First-principles data

| compound | space group | functional | mean P–neighbor distance (4 nearest neighbors) [Å] |
|---|---|---|---|
| InGa<sub>3</sub>As<sub>2</sub>P<sub>2</sub> | Pm | PBEsol | 2.418 |